First-principles data

Within r²SCAN, a randomly substituted solid solution of Co₂Mn₀.₂₅Hf₀.₇₅Sn (Fm3̄m, No. 225) is found to have an alloy formation energy relative to the end members of 17.1 meV per atom, a mixing enthalpy interaction parameter of 0.364 eV per shared site, a net spin magnetic moment per atom of 0.69 μB/atom, a theoretical density of 10.9 g cm⁻³ and a unit-cell volume increase over the Vegard value of 0.5 %.

Cu on Ga's site in La2CuGaSe5 (Cmc21) was studied in r2SCAN+rVV10 with HSE06 band edges (remark: further charges may be stable), where its ε(1-/2-) − Ev equals 0.76 eV and its Ec − ε(1-/2-) equals 0.65 eV.